formula & symmetry & theory & remark & E_f [eV atom⁻¹] \\
\hline
lead silicide PbSi7 & R3m & LDA & doubtful: it includes the strain energy of another functional's geometry & 0.20 \\
scandium tantalum niobium nitride Sc2TaNbN4 & P-6m2 & AM05 & doubtful: it includes the strain energy of another functional's geometry & -1.96 \\
Ga2Al3As2Sb2P & Cm & LDA & - & -0.28 \\
titanium molybdenum germanide TiMo3Ge8 & Pm & PET-MAD-S 1.6 (machine-learned potential) & - & -0.18 \\
BaSrCuO3 & Pmmn & vdW-DF2 & doubtful: it includes the strain energy of another functional's geometry & -2.42 \\
Cd10SeSTe8 & Pm & PET-OMAD-S (machine-learned potential) & - & -0.40 \\
In4AlSb4As & P1 & PBE+SOC & doubtful: it includes the strain energy of another functional's geometry & -0.17 \\
CuPt-ordered InAlP2 & R3m & PET-OMAD-S (machine-learned potential) & - & -0.36 \\